Calculated properties

1. Co3Ni3Si4 (space group Pmm2), neutral Ni vacancy (next to 2 Co, 3 Ni and 6 Si), 30-atom cell, from the pure elements: DFT (r2SCAN) energy of formation 1.6 eV
2. LaIrRhSb₂ (space group #129), neutral V_Sb center (4-fold site), 30-atom cell, μ_i = μ_i(pure element): SG4 (remark: doubtful: it includes the strain energy of another functional's geometry) energy of formation 3.0 eV
3. Ti₄GaC₂S (space group #187), neutral V_S center, 32-atom cell, μ_i = μ_i(pure element): DFT (r2SCAN) energy of formation 3.7 eV
4. Ti₄WAl₂C₃ (space group #160), neutral W_Al center (next to 6 Al and 6 Ti), 40-atom cell, μ_i = μ_i(pure element): hybrid DFT (HSE06) (remark: doubtful: it includes the strain energy of another functional's geometry) energy of formation 2.6 eV
5. Ta₂BP (space group #194), neutral V_P center, 32-atom cell, μ_i = μ_i(pure element): r2SCAN-L (remark: doubtful: it includes the strain energy of another functional's geometry) energy of formation 3.5 eV
6. CdSb₂ (space group #98), neutral Cdᵢ center, 24-atom supercell, Cd-rich conditions: vdW-DF3-opt1 (remark: doubtful: it includes the strain energy of another functional's geometry) energy of formation 0.5 eV
7. Sr₂Cu₄GeAs₃ (space group #115), neutral Nᵢ center, 30-atom cell, μ_i = μ_i(pure element): DFT-PBEsol energy of formation 0.9 eV
8. NiAgCu₅ (space group #107), neutral V_Ag center, 35-atom cell, μ_i = μ_i(pure element): DFT-PBEsol energy of formation 0.6 eV
9. CaAu2 (space group Imma), neutral O interstitial, 24-atom cell, Ca-rich: SevenNet-l3i5 (machine-learned potential) energy of formation -2.0 eV
10. BaH₄O₃ (space group #26), neutral V_O center (4-fold site), 32-atom cell, μ_i = μ_i(pure element): DFT-PBEsol energy of formation 3.9 eV
11. ZrRu₆P₄ (space group #187), neutral V_P center (6-fold site), 33-atom cell, μ_i = μ_i(pure element): r2SCAN+SOC (remark: doubtful: it includes the strain energy of another functional's geometry) energy of formation 4.2 eV
12. V₄CrFe₃ (space group #123), neutral v_Cr center, 32-atom cell, μ_i = μ_i(pure element): SevenNet-0 (machine-learned potential) energy of formation 1.8 eV
13. AgIn4SbSe8 (space group R3m), neutral Sb-on-In antisite (4-fold site), 28-atom cell, from the pure elements: vdW-DF2 (remark: doubtful: it includes the strain energy of another functional's geometry) energy of formation 1.5 eV
14. LaNi3Cu (space group Imma), neutral Ni vacancy (6-fold site), 30-atom cell, from the pure elements: WC (remark: doubtful: it includes the strain energy of another functional's geometry) energy of formation 1.2 eV
15. K₆MnTe₄ (space group #186), neutral Mn_Te center (7-fold site), 44-atom cell, μ_i = μ_i(pure element): hybrid DFT (HSE06) (remark: doubtful: it includes the strain energy of another functional's geometry) energy of formation 6.1 eV
16. B₄PAsSb₂ (space group #121), neutral Sb_As center, 32-atom cell, μ_i = μ_i(pure element): MACE-MPA-0 (machine-learned potential) energy of formation 0.8 eV